compound	space group	system	functional	remark	result
wurtzite GaN with B on 4.17% of the cation sites	-	(0001) film at 0% biaxial strain, one quasi-random Ga46B2N48 cell	r2SCAN	not checked against measurements	basal-plane static dielectric constant at fixed strain 9.74; static dielectric constant parallel to c at constant strain, ε∥^S 10.73
Mg in place of Ti paired with a vacancy of O at the 180° domain wall on (100) in tetragonal BaTiO3	-	with a and b clamped to SrTiO3, charge 0, defect at (0.5, 0.5, 0.5) and (0.5, 0.5, 0) of the non-polar parent's cell, one defect per 65 Å² of wall, wall moving held flat	HSE06 on r²SCAN+rVV10 geometries	not checked against measurements; may not be converged with the cell's length	pristine-wall migration barrier for the same area of wall 0.413 eV
the gas-phase dissociation SO3⁺ → SO2⁺ + O	-	-	ωB97M-V//ωB97X-D3(BJ)	not checked against measurements	energy of dissociation at 0 K 2.92 eV
gaseous Co(acac)2	-	name: bis(acetylacetonato)cobalt	ωB97X-D3(BJ)	-	Co Hirshfeld charge 0.43 e; Hirshfeld charge on each acetylacetonato ligand -0.21 e; Hirshfeld spin population on the Co atom 2.70; Hirshfeld spin population on each acetylacetonato ligand 0.15
gas-phase ion-pair formation e⁻ + SiMe3(CH2Ph) → SiMe3⁺ + CH2Ph⁻ + e⁻	-	-	ωB97M-V//ωB97X-D3(BJ)	not checked against measurements	thermochemical threshold Eth(0 K) 8.72 eV
isolated Ga⁰–Se⁰ atom pair	-	CM-frame energies, classical scattering off the repulsive wall of the lowest electronic state found	scalar-relativistic PBE0	not checked against measurements	σm at 100 eV 3.79 Å²; σm at 300 eV 2.38 Å²; σm at 1000 eV 1.35 Å²; σm at 3000 eV 0.693 Å²
a free-standing (001) film of 6 cation layers cut from non-polar orthorhombic (Pbcn) HfO2	-	indexed on a 4.9 × 5.7 × 5.2 Å cell, with 1 H2O taken up on each face per 28 Å² cell	r²SCAN on r²SCAN+rVV10 geometries	the same calculation in r2SCAN+rVV10 missed its lab check	surface energy γ (mean of both faces, relative to the crystal and free H2O at 0 K) 0.8 J m-2; reaction energy per H2O taken up by the bare film (negative if exothermic) -1.821 eV
a free-standing (110) film of 8 cation layers cut from monoclinic (P21/c) Hf0.5Zr0.5O2	-	Hf and Zr in alternate planes, with 3 H2O taken up on each face per 38 Å² cell	r²SCAN+rVV10	not checked against measurements	total energy referenced to the bulk monoclinic (P21/c) crystal and isolated H2O molecules at T = 0 K -81.8 meV per cation; bulk energy of the parent phase with respect to monoclinic P21/c bulk 0.4 meV per cation
amorphous In-Ga mixed oxide with a molar In-to-Ga ratio of 1:1	-	O atom (bonded to 2 In and 1 Ga; 3.97 Å from the defect) at an O vacancy holding two H (charge +2; as one H on metal and a hydroxyl; the missing O was bonded to 2 In and 1 Ga; nearest metals Ga at 1.9 Å, In at 2.3 Å, In at 2.3 Å, Ga at 3.6 Å and In at 3.7 Å)	r2SCAN	such values missed their lab check; a learned potential made the glass	¹⁷O quadrupolar coupling constant C_Q 4.69 MHz; electric-field-gradient (EFG) asymmetry η 0.79
wurtzite Al0.67Sc0.33N doped with 8.33% B on the cation sites	-	(0001) film, +2% epitaxial strain, one Al28Sc16B4N48 SQS supercell, single-domain state	LDA	not checked against measurements	elastic modulus C11 289 GPa; elastic modulus C12 149 GPa; elastic modulus C13 132 GPa; elastic modulus C33 141 GPa; elastic modulus C44 115 GPa
clean W(110)	-	reaction HfCl4 → HfCl3* + Cl* at a full inhibitor layer of 1,3-dimethylimidazol-2-ylidene (bound by IMe → C5H7N2* + ½ H2; 3.4 per nm²), cell footprint 1.48 nm²	optB88-vdW//r²SCAN+rVV10	not checked against measurements; from a constrained structure, not a true saddle; the inhibitors move aside, over an unknown barrier; the top may be a constrained point on the way into the layer	ETS − E(separated reactants) -0.05 eV; increase in TS energy caused by the inhibitor, relative to the uninhibited surface, each at its best site 2.40 eV
Bi-doped polar orthorhombic ZrO2 (Pca2₁) with Bi on 12.5% of cation sites and charge-compensating vacancies on 3.12% of O sites	-	mechanically free, single Zr28Bi4O62 SQS, monodomain, long axis as 1, polarization as 3, sign of P taken from the fluorite reference	r²SCAN+rVV10	not checked against measurements; uncertain, as one strain is very soft	d33 -3.9 pm/V; d31 -4.3 pm/V; d32 -4.9 pm/V; d15 -11.4 pm/V; d24 9.3 pm/V
gas-phase reaction TaF4(NiPr2) → TaF4 + NiPr2	-	-	r²SCAN-D4//PBE0-D3(BJ)	not checked against measurements	bond-breaking enthalpy at 298 K 342.2 kJ/mol
amorphous In-Ga-Zn oxide (In:Ga:Zn = 5:1:3)	-	O atom (bonded to 3 In; 3.81 Å from the defect) at interstitial H (charge -1; as H on metal; nearest metals In at 1.8 Å, Zn at 1.9 Å, In at 2.7 Å, Zn at 2.8 Å and Zn at 3.6 Å)	r2SCAN	such values missed their lab check; a learned potential made the glass; usually not the lowest form at this charge	¹⁷O quadrupolar coupling constant C_Q 4.94 MHz; electric-field-gradient (EFG) asymmetry η 0.23
As1 Ga1	-	P substitutional on As next to a vacancy on the As sublattice (P_{As}–V_{As}), in the lowest-energy configuration along its migration path	HSE06	the same calculation in r2SCAN missed its lab check	relaxation volume in charge state -1 with the Fermi level at the valence band maximum -30.8 Å^3; Ω_rel for q = -1 with EF at the conduction-band minimum -49.6 Å^3
reaction H2O* + O* → 2 OH* on Ru/Si-terminated CsCl-type RuSi(110)	-	-	r²SCAN+rVV10//rev-vdW-DF2	not checked against measurements	surface reaction energy ΔE, each adsorbate in its own cell 0.05 eV
Ba-doped tetragonal (P42/nmc) Hf0.5Zr0.5O2 with Ba on 3.12% of cation sites and compensating vacancies on 1.56% of O sites	-	on a (001) polar-phase template at +1% epitaxial strain, in its own energetically favored orientation, one Zr16Hf15BaO63 quasirandom configuration	r2SCAN	not checked against measurements; the tetragonal cell is distorted, and is tetragonal only on average	mean optical dielectric constant 4.79
t-phase ZrO2 (space group P42/nmc) with 6.25 cation% Ce	-	cell and ions relaxed to zero stress, single Zr30Ce2O64 SQS cell	HSE06 on r²SCAN+rVV10 geometries	not checked against measurements	offset of the highest occupied level from that of the polar Pca2_1 phase, aligned at the anions -0.20 eV; conduction band edge relative to that of the polar Pca21 phase, with levels aligned at the anions 0.10 eV
gas-phase dissociation IrCp(PH3) → Ir(PH3) + Cp	-	-	r²SCAN-D4//ωB97X-D3(BJ)	not checked against measurements	bond dissociation energy at 0 K 3.27 eV
rearranged form of bare β-Ga2O3(010), after adsorbing 10.2 HCl per nm²	-	removal of one surface atom as H2O(g), 1.37 nm² cell	r²SCAN+rVV10	not checked against measurements; a rebuilt layer, which a real surface needn't reach; an upper bound	removal energy of the most easily removed site found, with surface species providing any ligands 0.78 eV
diamond cubic Si	Fd-3m	B on Si's site next to interstitial C, in its lowest form at each charge	DD-r²SCAN	-	relaxation volume in charge state -1 with the Fermi level at the valence band maximum -3.9 Å^3; Ω_rel for q = -1 with EF at the conduction-band minimum -1.1 Å^3; min. slope of formation energy vs. (001) biaxial tensile strain across orientational variants of the defect, q = -1, EF = VBM -62 meV/%; largest (most positive) strain derivative of the formation energy among defect orientations, (001) biaxial tension, charge state -1, Fermi level at the valence band maximum 216 meV/%; lowest slope of formation energy vs. tensile strain among defect orientations, uniaxial stress along [110], charge -1, Fermi level at the valence band maximum -29 meV/%; max ∂E_form/∂ε for [110] uniaxial stress, tension positive, maximum taken over orientations, charge state q = -1, εF = VBM 125 meV/%
the transition state of the gas-phase ligand exchange SiH2Cl2 + Al(CH3)3 → SiHCl2CH3 + AlH(CH3)2	-	singlet path	ωB97X-D3(BJ)	-	distance between the Al and H atoms of the bond being made 1.71 Å; Mayer bond order of the forming Al-H bond 0.37
SiO2 in the amorphous state	-	one CH4 molecule	PBE0-D3(BJ) on r²SCAN+rVV10 geometries	not checked against measurements; a learned potential made the glass	energy barrier for permeation from the gas phase to the highest saddle point on the most favourable path through the glass, median across 5 simulation cells 1.45 eV; median diffusion activation energy ED (5 cells, maximum along the most favourable pathway through the glass, measured from the most stable site) 1.77 eV
gaseous Ga(OSiMe3)3	-	-	PBE0-D3(BJ)	-	magnitude of the dipole moment 0.02 D; HOMO energy level -7.93 eV; calculated HOMO-LUMO energy gap 7.05 eV; zero-point vibrational energy 908.6 kJ/mol; S⦵(298 K) 762 J/(mol K); harmonic frequency of the mode with the highest IR intensity 950 cm^-1
clean Mo(110)	-	Si atom (in C3H9Si; bonded to 3 C, and to 3 Mo of the surface) of reacted SiMe3Cl (split into C3H9Si (on Mo) and Cl (on Mo)), surface coverage 0.89 nm⁻²	PBEsol ΔSCF on r²SCAN+rVV10 geometries	its lab check passed, but had no case like this; other products may be lower	Si 2p3/2 core-level binding energy relative to EF (calibrated against one experimental peak) 99.89 eV
CoCp2 adsorbed on bare RuAl(110)	-	coverage 1.00 per nm², intact	r²SCAN+rVV10	this method missed its lab check; partly dissociated, with a bond stretched by over 18%; at best metastable, as a reacted form is lower in r2SCAN+rVV10	electronic adsorption energy ΔE_ads, exothermic negative -2.15 eV
tetragonal (P42/nmc) Hf0.5Zr0.5O2 with Cr on 12.5% of the cation sites and compensating vacancies on 3.12% of the O sites	-	stress-free, one quasi-random Hf14Zr14Cr4O62 cell	r²SCAN+rVV10	not checked against measurements; the tetragonal cell is distorted, and is tetragonal only on average	smallest pseudocubic lattice constant 5.041 Å; intermediate pseudocubic lattice constant 5.063 Å; largest of the three pseudocubic cell lengths 5.132 Å
one Sr atom on a free-standing trigonal-prismatic (1H) MoS2 monolayer missing two adjacent S atoms from its upper face	-	adsorbed from above	r²SCAN+rVV10	-	Bader effective charge of Sr, positive for electron loss 1.52 e; Hirshfeld magnetic moment of Sr 0.01 Bohr magnetons; total spin moment of the cell 0 Bohr magnetons; shortest Sr–S distance d_min 3.06 Å; shortest Sr–Mo distance d_min 3.28 Å
the reaction CH3Br* → CH3* + Br* on Si-terminated C54-TiSi2(111)	-	-	RPBE//rev-vdW-DF2	the reactant is unbound in this method, so this means little	intrinsic activation energy of the surface step, from the adsorbed reactant 0.76 eV
polar Pca2₁ ZrO2 with cation-site Sc and anion-site F fractions of 12.5% and 6.25% respectively	-	cell and ions relaxed to zero stress, single Zr28Sc4O60F4 SQS cell	HSE06 on r²SCAN+rVV10 geometries	not checked against measurements	calculated band gap (counting any defect levels) 5.6 eV
Al1 N1	-	B substitutional on Al next to an interstitial H atom (B_{Al}–H_{i}), charge -1, Cs symmetry, local vibrational mode: the 3rd highest of 5, a bend or wag of H across its bond to B	HSE06 at r²SCAN's lattice	-	harmonic frequency 1470 cm^-1
isolated Cr⁰–Tl⁰ atom pair	-	classical trajectories on the repulsive branch of the lowest potential curve found, Tl impinging on stationary Cr, laboratory impact energy	scalar-relativistic r²SCAN	not checked against measurements	elastic stopping cross section at 493 eV 769 eV Å²; elastic stopping cross section at 1479 eV 1410 eV Å²; elastic stopping cross section at 4931 eV 2590 eV Å²; elastic stopping cross section at 14792 eV 4240 eV Å²